Relaxed structures from a DFT study of the etch step (*O)2SiF2 + HF(g) → (*O)SiF3 + *OH (HF breaking the Si-O back bond, with a neighbouring group of the surface as the proton's relay; once the site has reacted with 1 HF) on amorphous SiO2 with 1.4 free OH per nm²

They can include metastable forms, forms that only their symmetry keeps from distorting, and reference structures, such as a clean host or a free molecule. Many lattices were held, and may come from another functional. Learned potentials proposed many of the starting structures, and made any amorphous part.

A slab (3 F, 9 H, 57 O and 29 Si atoms), relaxed in r2SCAN+rVV10 with the first 34 atoms held:
98
Lattice="12.0481 0 0 -0.1842 12.0409 0 0 0 25" pbc="T T F"
H 6.495 8.504 6
H 1.397 2.37 6.221
H 5.891 4.253 6.189
H 11.44 11.547 6.235
O 0.269 11.591 6.618
O 0.771 2.226 6.933
O 8.161 3.645 7.092
H 10.633 4.226 7.212
Si 6.606 3.958 7.436
Si 6.571 8.685 7.449
Si 0.771 0.764 7.654
O 7.192 10.182 7.744
H 2.94 4.14 7.884
Si 9.444 3.98 8.027
O 5.941 2.668 8.148
O 7.549 7.546 8.092
O 5.076 8.57 8.086
O 2.237 0.405 8.21
O 6.488 5.182 8.481
O 9.145 0.083 8.704
O 11.695 0.874 8.784
O 9.067 5.368 8.81
O 3.884 10.753 8.875
O 9.703 2.679 8.951
Si 7.654 6.183 8.968
Si 7.948 10.878 9.001
Si 3.326 0.06 9.347
Si 10.2 1.178 9.301
Si 4.285 9.267 9.312
O 8.806 9.659 9.647
O 2.968 8.441 9.835
O 6.863 11.426 10.101
O 5.329 9.28 10.562
O 2.308 11.819 10.685
Si 3.036 4.288 9.376
O 4.467 1.139 9.631
Si 5.359 2.461 9.622
O 3.095 5.881 9.565
O 4.412 3.696 10.027
O 1.812 3.649 10.236
O 6.677 2.345 10.546
O 7.326 6.408 10.539
Si 2.888 7.049 10.634
O 10.342 1.043 10.883
Si 9.117 9.452 11.262
O 1.468 6.919 11.353
O 9.071 3.19 11.597
O 11.726 3.165 11.663
O 4.15 7.091 11.68
O 10.556 10.026 11.684
Si 7.044 11.526 11.704
Si 7.662 2.448 11.79
Si 1.279 3.346 11.752
O 9.004 7.897 11.756
Si 10.419 2.292 11.929
Si 5.036 8.447 11.943
Si 7.662 6.991 12.009
O 7.966 10.268 12.071
Si 1.967 0.287 12.153
O 8.106 0.853 12.185
O 1.949 1.932 12.24
H 10.789 6.807 12.477
O 6.447 7.946 12.527
O 0.289 11.783 12.483
O 11.345 6.035 12.642
O 5.72 11.773 12.589
O 1.531 4.671 12.702
Si 0.901 6.205 12.706
O 4.2 9.386 12.914
O 6.849 3.018 13.024
Si 11.223 10.717 13.017
O 7.78 5.841 13.153
O 2.81 11.696 13.239
H 4.93 5.988 13.345
O 10.295 1.644 13.37
O -0.051 9.522 13.796
O 1.339 7.218 13.908
O 10.005 11.352 13.915
Si 9.097 0.583 13.957
Si 3.535 10.43 13.955
O 5.277 5.622 14.165
Si 5.958 11.977 14.249
O 7.551 11.632 14.39
Si 6.849 5.525 14.494
F 8.756 8.526 14.533
Si 7.078 2.609 14.598
Si 1.068 8.672 14.634
O 5.921 1.462 14.816
O 2.431 9.562 14.755
O 4.78 11.025 14.849
O 8.487 1.867 14.868
O 7.057 4.086 15.258
O 7.317 6.627 15.602
Si 8.318 7.83 15.875
O 0.581 8.441 16.151
H 11.828 7.937 16.318
F 9.651 7.335 16.556
F 7.663 8.894 16.81

A slab (3 F, 9 H, 57 O and 29 Si atoms), relaxed in r2SCAN+rVV10 with the first 34 atoms held:
98
Lattice="12.0481 0 0 -0.1842 12.0409 0 0 0 25" pbc="T T F"
H 6.495 8.504 6
H 1.397 2.37 6.221
H 5.891 4.253 6.189
H 11.44 11.547 6.235
O 0.269 11.591 6.618
O 0.771 2.226 6.933
O 8.161 3.645 7.092
H 10.633 4.226 7.212
Si 6.606 3.958 7.436
Si 6.571 8.685 7.449
Si 0.771 0.764 7.654
O 7.192 10.182 7.744
H 2.94 4.14 7.884
Si 9.444 3.98 8.027
O 5.941 2.668 8.148
O 7.549 7.546 8.092
O 5.076 8.57 8.086
O 2.237 0.405 8.21
O 6.488 5.182 8.481
O 9.145 0.083 8.704
O 11.695 0.874 8.784
O 9.067 5.368 8.81
O 3.884 10.753 8.875
O 9.703 2.679 8.951
Si 7.654 6.183 8.968
Si 7.948 10.878 9.001
Si 3.326 0.06 9.347
Si 10.2 1.178 9.301
Si 4.285 9.267 9.312
O 8.806 9.659 9.647
O 2.968 8.441 9.835
O 6.863 11.426 10.101
O 5.329 9.28 10.562
O 2.308 11.819 10.685
Si 3.042 4.289 9.374
O 4.468 1.137 9.631
Si 5.362 2.457 9.622
O 3.112 5.882 9.561
O 4.416 3.692 10.029
O 1.814 3.655 10.23
O 6.683 2.334 10.54
O 7.32 6.414 10.537
Si 2.89 7.047 10.63
O 10.34 1.046 10.883
O 1.466 6.905 11.338
Si 9.115 9.448 11.264
O 9.069 3.194 11.596
O 11.727 3.172 11.654
Si 1.279 3.351 11.746
O 4.148 7.095 11.681
O 10.556 10.017 11.689
Si 7.043 11.526 11.705
Si 7.662 2.45 11.787
O 8.996 7.897 11.764
Si 10.421 2.3 11.927
Si 5.033 8.452 11.946
Si 7.655 6.988 12.01
Si 1.958 0.293 12.147
O 7.966 10.269 12.072
O 8.111 0.853 12.19
O 1.947 1.937 12.233
O 6.444 7.95 12.536
O 0.276 11.796 12.468
O 11.35 6.027 12.645
H 10.782 6.803 12.573
O 5.718 11.774 12.587
O 1.536 4.67 12.699
Si 0.904 6.203 12.699
O 4.194 9.393 12.915
O 6.837 3.016 13.014
Si 11.216 10.729 13.013
O 7.757 5.833 13.147
O 2.793 11.7 13.235
H 4.895 5.941 13.268
O 10.297 1.654 13.368
O -0.047 9.559 13.821
Si 9.085 0.597 13.942
O 1.357 7.232 13.882
O 9.995 11.363 13.906
Si 3.527 10.44 13.95
O 5.233 5.564 14.088
Si 5.951 11.981 14.249
O 7.545 11.642 14.389
Si 6.797 5.514 14.467
Si 7.063 2.613 14.591
F 8.806 8.439 14.614
Si 1.067 8.667 14.616
O 5.91 1.466 14.814
O 2.424 9.574 14.757
O 4.756 11.051 14.846
O 8.478 1.88 14.856
O 7.023 4.088 15.25
O 7.203 6.627 15.581
Si 7.82 8.078 15.787
F 6.686 9.157 15.839
O 0.524 8.264 16.081
H 0.248 8.958 16.682
F 8.625 8.154 17.127

A slab (3 F, 9 H, 57 O and 29 Si atoms), relaxed in r2SCAN+rVV10 with the first 34 atoms held:
98
Lattice="12.0481 0 0 -0.1842 12.0409 0 0 0 25" pbc="T T F"
H 6.495 8.504 6
H 1.397 2.37 6.221
H 5.891 4.253 6.189
H 11.44 11.547 6.235
O 0.269 11.591 6.618
O 0.771 2.226 6.933
O 8.161 3.645 7.092
H 10.633 4.226 7.212
Si 6.606 3.958 7.436
Si 6.571 8.685 7.449
Si 0.771 0.764 7.654
O 7.192 10.182 7.744
H 2.94 4.14 7.884
Si 9.444 3.98 8.027
O 5.941 2.668 8.148
O 7.549 7.546 8.092
O 5.076 8.57 8.086
O 2.237 0.405 8.21
O 6.488 5.182 8.481
O 9.145 0.083 8.704
O 11.695 0.874 8.784
O 9.067 5.368 8.81
O 3.884 10.753 8.875
O 9.703 2.679 8.951
Si 7.654 6.183 8.968
Si 7.948 10.878 9.001
Si 3.326 0.06 9.347
Si 10.2 1.178 9.301
Si 4.285 9.267 9.312
O 8.806 9.659 9.647
O 2.968 8.441 9.835
O 6.863 11.426 10.101
O 5.329 9.28 10.562
O 2.308 11.819 10.685
Si 3.043 4.289 9.373
O 3.099 5.882 9.543
O 4.467 1.137 9.633
Si 5.361 2.457 9.62
O 4.418 3.694 10.028
O 1.818 3.655 10.237
O 6.697 2.32 10.516
O 7.342 6.401 10.549
Si 2.888 7.042 10.621
O 10.336 1.052 10.885
O 1.463 6.903 11.332
Si 9.113 9.456 11.266
O 9.069 3.198 11.6
O 11.734 3.168 11.661
O 4.145 7.086 11.657
O 10.554 10.033 11.683
Si 7.039 11.529 11.702
Si 7.659 2.453 11.773
Si 1.286 3.354 11.753
O 8.991 7.913 11.785
Si 10.422 2.304 11.93
Si 5.032 8.421 11.932
Si 7.666 6.975 12.025
Si 1.962 0.299 12.145
O 7.959 10.272 12.076
O 8.108 0.856 12.19
O 1.966 1.943 12.241
H 10.79 6.815 12.55
O 6.441 7.924 12.545
O 0.267 11.832 12.456
O 11.345 6.03 12.627
O 5.712 11.781 12.581
O 1.532 4.674 12.707
Si 0.902 6.207 12.695
O 4.225 9.377 12.917
O 6.799 3.025 12.971
Si 11.213 10.758 13.001
O 7.841 5.85 13.181
O 2.791 11.68 13.231
O 10.294 1.667 13.375
O -0.007 9.608 13.79
Si 9.071 0.616 13.931
O 1.341 7.252 13.874
Si 3.545 10.427 13.938
O 9.978 11.375 13.886
Si 5.944 11.992 14.24
O 7.534 11.66 14.398
Si 7.01 2.634 14.546
H 6.168 7.396 14.646
Si 1.071 8.705 14.593
F 10.098 7.772 14.692
O 5.872 1.477 14.787
O 8.436 1.919 14.808
Si 7.431 5.583 14.767
O 2.465 9.545 14.758
O 4.777 11.03 14.844
O 6.904 4.098 15.209
O 6.268 6.615 15.2
O 8.791 5.772 15.625
F 11.368 5.803 15.768
Si 10.077 6.687 15.836
O 0.449 8.464 16.069
H 1.013 8.074 16.741
F 10.012 7.389 17.231

A slab (3 F, 9 H, 57 O and 29 Si atoms), relaxed in r2SCAN+rVV10 with the first 34 atoms held:
98
Lattice="12.0481 0 0 -0.1842 12.0409 0 0 0 25" pbc="T T F"
H 6.495 8.504 6
H 1.397 2.37 6.221
H 5.891 4.253 6.189
H 11.44 11.547 6.235
O 0.269 11.591 6.618
O 0.771 2.226 6.933
O 8.161 3.645 7.092
H 10.633 4.226 7.212
Si 6.606 3.958 7.436
Si 6.571 8.685 7.449
Si 0.771 0.764 7.654
O 7.192 10.182 7.744
H 2.94 4.14 7.884
Si 9.444 3.98 8.027
O 5.941 2.668 8.148
O 7.549 7.546 8.092
O 5.076 8.57 8.086
O 2.237 0.405 8.21
O 6.488 5.182 8.481
O 9.145 0.083 8.704
O 11.695 0.874 8.784
O 9.067 5.368 8.81
O 3.884 10.753 8.875
O 9.703 2.679 8.951
Si 7.654 6.183 8.968
Si 7.948 10.878 9.001
Si 3.326 0.06 9.347
Si 10.2 1.178 9.301
Si 4.285 9.267 9.312
O 8.806 9.659 9.647
O 2.968 8.441 9.835
O 6.863 11.426 10.101
O 5.329 9.28 10.562
O 2.308 11.819 10.685
Si 3.036 4.288 9.376
O 4.467 1.139 9.631
Si 5.359 2.461 9.622
O 3.095 5.881 9.565
O 4.412 3.696 10.027
O 1.812 3.649 10.236
O 6.677 2.344 10.547
O 7.326 6.408 10.539
Si 2.888 7.049 10.634
O 10.342 1.043 10.883
Si 9.117 9.452 11.262
O 1.468 6.919 11.354
O 9.071 3.189 11.597
O 11.726 3.165 11.663
O 4.15 7.091 11.68
O 10.556 10.026 11.684
Si 7.044 11.526 11.704
Si 7.662 2.448 11.79
Si 1.279 3.346 11.752
O 9.004 7.897 11.756
Si 10.419 2.292 11.929
Si 5.036 8.447 11.943
Si 7.662 6.99 12.009
O 7.966 10.268 12.071
Si 1.967 0.287 12.153
O 8.107 0.852 12.185
O 1.949 1.932 12.24
H 10.788 6.807 12.477
O 6.447 7.945 12.527
O 0.289 11.783 12.483
O 11.344 6.035 12.642
O 5.72 11.773 12.589
O 1.531 4.671 12.702
Si 0.901 6.205 12.706
O 4.2 9.386 12.914
O 6.849 3.018 13.024
Si 11.223 10.717 13.017
O 7.78 5.84 13.153
O 2.81 11.696 13.239
H 4.93 5.988 13.344
O 10.295 1.644 13.37
O -0.05 9.522 13.796
O 1.339 7.218 13.909
O 10.005 11.352 13.915
Si 9.097 0.583 13.957
Si 3.535 10.43 13.955
O 5.277 5.62 14.163
Si 5.958 11.977 14.249
O 7.551 11.632 14.39
Si 6.849 5.525 14.494
F 8.761 8.521 14.533
Si 7.078 2.608 14.598
Si 1.067 8.673 14.634
O 5.92 1.462 14.816
O 2.431 9.562 14.755
O 4.78 11.025 14.849
O 8.487 1.866 14.868
O 7.057 4.086 15.258
O 7.316 6.627 15.601
Si 8.316 7.829 15.875
O 0.58 8.442 16.151
H 11.829 7.936 16.319
F 9.646 7.335 16.564
F 7.657 8.897 16.804

A slab (3 F, 9 H, 57 O and 29 Si atoms), relaxed in r2SCAN+rVV10 with the first 34 atoms held:
98
Lattice="12.0481 0 0 -0.1842 12.0409 0 0 0 25" pbc="T T F"
H 6.495 8.504 6
H 1.397 2.37 6.221
H 5.891 4.253 6.189
H 11.44 11.547 6.235
O 0.269 11.591 6.618
O 0.771 2.226 6.933
O 8.161 3.645 7.092
H 10.633 4.226 7.212
Si 6.606 3.958 7.436
Si 6.571 8.685 7.449
Si 0.771 0.764 7.654
O 7.192 10.182 7.744
H 2.94 4.14 7.884
Si 9.444 3.98 8.027
O 5.941 2.668 8.148
O 7.549 7.546 8.092
O 5.076 8.57 8.086
O 2.237 0.405 8.21
O 6.488 5.182 8.481
O 9.145 0.083 8.704
O 11.695 0.874 8.784
O 9.067 5.368 8.81
O 3.884 10.753 8.875
O 9.703 2.679 8.951
Si 7.654 6.183 8.968
Si 7.948 10.878 9.001
Si 3.326 0.06 9.347
Si 10.2 1.178 9.301
Si 4.285 9.267 9.312
O 8.806 9.659 9.647
O 2.968 8.441 9.835
O 6.863 11.426 10.101
O 5.329 9.28 10.562
O 2.308 11.819 10.685
Si 3.038 4.287 9.375
O 4.467 1.138 9.634
Si 5.36 2.459 9.62
O 3.082 5.88 9.559
O 4.416 3.696 10.026
O 1.816 3.641 10.233
O 6.694 2.329 10.523
O 7.338 6.414 10.541
Si 2.887 7.048 10.631
O 10.34 1.047 10.883
Si 9.115 9.462 11.264
O 1.464 6.927 11.35
O 9.07 3.192 11.615
O 11.727 3.171 11.654
O 4.147 7.092 11.662
O 10.556 10.035 11.683
Si 7.039 11.531 11.703
Si 7.659 2.448 11.778
Si 1.279 3.35 11.75
O 8.999 7.917 11.791
Si 10.425 2.296 11.931
Si 5.038 8.425 11.941
Si 7.666 6.982 12.014
O 7.959 10.272 12.077
Si 1.969 0.293 12.151
O 8.112 0.853 12.185
O 1.948 1.936 12.242
H 10.797 6.823 12.444
O 6.448 7.923 12.55
O 0.292 11.788 12.488
O 11.341 6.05 12.639
O 5.718 11.792 12.589
O 1.532 4.676 12.695
Si 0.902 6.208 12.699
O 4.232 9.385 12.923
O 6.807 3.014 12.986
Si 11.223 10.724 13.019
O 7.857 5.827 13.13
O 2.826 11.706 13.225
O 10.309 1.638 13.368
O -0.053 9.532 13.804
Si 9.089 0.598 13.937
O 1.334 7.213 13.912
Si 3.544 10.436 13.939
O 9.986 11.352 13.901
Si 5.949 11.998 14.248
O 7.542 11.662 14.402
Si 7.041 2.632 14.559
Si 1.071 8.674 14.63
Si 7.708 5.52 14.741
O 2.429 9.576 14.727
O 5.898 1.484 14.813
O 8.471 1.915 14.813
F 11.376 4.006 14.809
O 4.78 11.036 14.848
H 6.73 7.517 14.984
O 7.004 4.113 15.209
O 9.238 5.458 15.281
O 6.866 6.691 15.455
Si 10.51 4.737 15.889
O 0.591 8.441 16.145
H 0.195 7.596 16.38
F 11.443 5.834 16.541
F 10.135 3.714 17.012

A slab (3 F, 9 H, 57 O and 29 Si atoms), relaxed in r2SCAN+rVV10 with the first 34 atoms held:
98
Lattice="12.0481 0 0 -0.1842 12.0409 0 0 0 25" pbc="T T F"
H 6.495 8.504 6
H 1.397 2.37 6.221
H 5.891 4.253 6.189
H 11.44 11.547 6.235
O 0.269 11.591 6.618
O 0.771 2.226 6.933
O 8.161 3.645 7.092
H 10.633 4.226 7.212
Si 6.606 3.958 7.436
Si 6.571 8.685 7.449
Si 0.771 0.764 7.654
O 7.192 10.182 7.744
H 2.94 4.14 7.884
Si 9.444 3.98 8.027
O 5.941 2.668 8.148
O 7.549 7.546 8.092
O 5.076 8.57 8.086
O 2.237 0.405 8.21
O 6.488 5.182 8.481
O 9.145 0.083 8.704
O 11.695 0.874 8.784
O 9.067 5.368 8.81
O 3.884 10.753 8.875
O 9.703 2.679 8.951
Si 7.654 6.183 8.968
Si 7.948 10.878 9.001
Si 3.326 0.06 9.347
Si 10.2 1.178 9.301
Si 4.285 9.267 9.312
O 8.806 9.659 9.647
O 2.968 8.441 9.835
O 6.863 11.426 10.101
O 5.329 9.28 10.562
O 2.308 11.819 10.685
Si 3.046 4.29 9.372
O 3.108 5.883 9.539
O 4.467 1.137 9.633
Si 5.362 2.456 9.619
O 4.419 3.692 10.029
O 1.818 3.66 10.233
O 6.698 2.317 10.514
O 7.341 6.402 10.549
Si 2.891 7.041 10.618
O 10.332 1.05 10.885
O 1.463 6.897 11.32
Si 9.114 9.457 11.267
O 9.067 3.2 11.597
O 11.733 3.164 11.649
Si 1.284 3.355 11.748
O 4.143 7.087 11.658
O 10.556 10.03 11.689
Si 7.039 11.531 11.702
Si 7.658 2.456 11.771
O 8.989 7.915 11.787
Si 10.42 2.305 11.926
Si 5.028 8.424 11.934
Si 7.663 6.977 12.026
Si 1.961 0.303 12.143
O 7.962 10.276 12.077
O 8.106 0.859 12.191
O 1.967 1.946 12.237
H 10.776 6.807 12.526
O 6.438 7.926 12.547
O 0.264 11.84 12.451
O 11.335 6.022 12.592
O 5.711 11.781 12.579
O 1.524 4.675 12.703
Si 0.889 6.205 12.679
O 4.214 9.378 12.917
O 6.797 3.028 12.968
Si 11.214 10.765 13.002
O 7.84 5.85 13.179
O 2.79 11.687 13.231
O 10.291 1.674 13.374
O -0.003 9.631 13.811
Si 9.067 0.623 13.928
O 1.312 7.255 13.857
Si 3.538 10.431 13.938
O 9.978 11.383 13.888
Si 5.941 11.995 14.237
O 7.532 11.664 14.398
Si 7.003 2.639 14.544
Si 1.073 8.694 14.594
H 6.197 7.409 14.664
F 10.15 7.707 14.676
O 5.867 1.48 14.783
O 8.431 1.924 14.806
Si 7.445 5.58 14.769
O 2.451 9.562 14.761
O 4.773 11.033 14.841
O 6.893 4.102 15.205
O 6.315 6.636 15.224
O 8.819 5.728 15.614
F 11.398 5.688 15.694
Si 10.135 6.603 15.805
O 0.53 8.3 16.067
H 0.4 8.995 16.716
F 10.108 7.304 17.204
